Calculated properties

According to HISS, Ir_{Cu} in CuC2N3 (space group Cmcm, #63) (x_Ir = 16.7%) (remark: doubtful) has a calculated largest spacing between adjacent energy levels near the Fermi level of 1.844 eV.